{"compound": "Ga1 In1 O4 Zn1", "space_group": "P2/m", "system": "F interstitial, Ga and Zn ordered in rows, charge +2, spin 3/2, about Cs symmetry, nucleus: O with 1 Ga at 1.90 Å and 2 Zn at 2.03 Å, with the most spin", "method": "DD-PBE0 on HSE06 geometries", "¹⁷O A_iso [MHz]": -17.4, "¹⁷O anisotropic HFCC A_aniso (A∥ = A_iso + 2A_aniso) [MHz]": -33.2, "e²qQ/h for ¹⁷O [MHz]": -9.24, "site spin magnetisation (Voronoi-cell integration) [electrons]": 0.624}